Computed values

Mg1 Mn1 O3 [R-3]; r2SCAN+rVV10; volume 9.6 Å³/atom
Cs1 Lu1 Te2 [P63/mmc]; DFT-r2SCAN; volume 38.6 Å³/atom
LaAuSn [P-6m2]; DFT-r2SCAN; density 9.40 g/cm³; energy above competing phases 50 meV/atom; cohesive energy 4.44 eV/atom; states at Fermi level 0.74 per eV per atom
Ag1 Ga1 Si1 Te4 [I-4]; DFT-HSE06; calculated least direct gap 2.30 eV